{"compound": "C12H14CoLiN10O2", "space_group": "C2/c", "method": "r²SCAN+rVV10", "elastic constant (C44) [GPa]": 10.1, "elastic constant (C55) [GPa]": 15.6, "elastic constant (C66) [GPa]": 3.8, "elastic constant (C15) [GPa]": -7.7, "elastic constant (C25) [GPa]": -5.2, "elastic constant (C35) [GPa]": -8.5}
{"compound": "orthorhombic FHoSe", "space_group": "Pnma, No. 62", "method": "r2SCAN", "elastic constant (C44) [GPa]": 37.5, "elastic constant (C55) [GPa]": 40.2, "elastic constant (C66) [GPa]": 21.1}
{"compound": "monoclinic C5H13ClN2O2", "space_group": "P21, No. 4", "method": "r²SCAN+rVV10", "elastic constant (C44) [GPa]": 11.2, "elastic constant (C55) [GPa]": 7.1, "elastic constant (C66) [GPa]": 10.4, "elastic constant (C15) [GPa]": -1.9, "elastic constant (C25) [GPa]": 1.5, "elastic constant (C35) [GPa]": -1.7}
{"compound": "monoclinic AgIrMg4", "space_group": "C2/m, No. 12", "method": "r2SCAN", "elastic constant (C11) [GPa]": 86.4, "elastic constant (C12) [GPa]": 50.3, "elastic constant (C13) [GPa]": 34.1, "elastic constant (C22) [GPa]": 138, "elastic constant (C23) [GPa]": 61.9, "elastic constant (C33) [GPa]": 106}
{"compound": "monoclinic Sb6ScY5", "space_group": "C2/m, No. 12", "method": "r²SCAN+rVV10", "elastic constant (C46) [GPa]": 19.8}
{"compound": "monoclinic Mg3SeTe2", "space_group": "Cc, No. 9", "method": "r²SCAN+rVV10", "elastic constant (C44) [GPa]": 12.5, "elastic constant (C55) [GPa]": 12.4, "elastic constant (C66) [GPa]": 16.7, "elastic constant (C15) [GPa]": 6.1, "elastic constant (C25) [GPa]": -5.9, "elastic constant (C35) [GPa]": 0.0}
{"compound": "Ca3Ni8In", "space_group": "R3m", "method": "r2SCAN", "elastic constant (C11) [GPa]": 184, "elastic constant (C12) [GPa]": 81.1, "elastic constant (C13) [GPa]": 73.8, "elastic constant (C33) [GPa]": 193, "elastic constant (C44) [GPa]": 47.5, "elastic constant (C14) [GPa]": -8.7}
{"compound": "triclinic AsNiO3", "space_group": "P1, No. 1", "method": "r²SCAN+U", "elastic constant (C24) [GPa]": 2.6, "elastic constant (C25) [GPa]": 19.1, "elastic constant (C26) [GPa]": -21.6, "elastic constant (C34) [GPa]": -0.3, "elastic constant (C35) [GPa]": 31.7, "elastic constant (C36) [GPa]": -9.8}
{"compound": "tetragonal AlHf2Nb", "space_group": "P4/mmm, No. 123", "method": "r2SCAN", "elastic constant (C11) [GPa]": 151, "elastic constant (C12) [GPa]": 123, "elastic constant (C13) [GPa]": 93.6, "elastic constant (C33) [GPa]": 164, "elastic constant (C44) [GPa]": 78.2, "elastic constant (C66) [GPa]": 74.5}
{"compound": "orthorhombic CInNb3", "space_group": "Cmcm, No. 63", "method": "r2SCAN", "elastic constant (C11) [GPa]": 235, "elastic constant (C12) [GPa]": 103, "elastic constant (C13) [GPa]": 178, "elastic constant (C22) [GPa]": 197, "elastic constant (C23) [GPa]": 140, "elastic constant (C33) [GPa]": 242}
{"compound": "monoclinic Co2In3", "space_group": "C2/m, No. 12", "method": "r2SCAN", "elastic constant (C46) [GPa]": -1.5}
{"compound": "orthorhombic Al9Ni2Y3", "space_group": "Immm, No. 71", "method": "r2SCAN", "elastic constant (C11) [GPa]": 191, "elastic constant (C12) [GPa]": 59.8, "elastic constant (C13) [GPa]": 53.6, "elastic constant (C22) [GPa]": 153, "elastic constant (C23) [GPa]": 44.1, "elastic constant (C33) [GPa]": 174}